Crystal; Space group; Theory; Bulk modulus K [GPa]
rhombohedral LiBe4P3; R-3m; r²SCAN; 73